Simulation summary

Ba$_3$HfZr$_2$P$_6$ in #12 was studied in r2SCAN, where its mean nearest-neighbour (NN) distance of zirconium for a coordination number of 6 equals 2.710 angstrom and its mean nearest-neighbour (NN) distance of hafnium for a coordination number of 6 equals 2.689 angstrom.
Sc$_2$Zr$_3$TiNb$_2$C$_8$ in #12 was studied in r2SCAN, where its mean nearest-neighbour (NN) distance of zirconium for a coordination number of 6 equals 2.305 angstrom and its mean nearest-neighbour (NN) distance of titanium for a coordination number of 6 equals 2.245 angstrom.